Computed values

diamond cubic Si, tungsten at an interstitial site (W_i), charge +1, spin 1/2, about C3v symmetry, nucleus: Si with 4 Si at 2.34 to 2.35 Å, 4.84 Å from the atom with the most spin; DD-PBE0 on HSE06 geometries (remark: sensitive to the k-mesh; rough, as it's sensitive to the k-mesh; the isotropic part lacks core polarization); isotropic ²⁹Si hyperfine parameter A_iso: -35.8 MHz; silicon-29 dipolar hyperfine coupling constant (A∥ − A_iso)/2: -7.68 MHz